DFT results

Q: What does r2SCAN+U+rVV10 give for FeC4O4Br2 [C2]?
A: The electrons per atom (filled shells, Br 4p) is 5.4 and the band centre from the valence band top (filled shells, Br 4p) is -0.95 eV.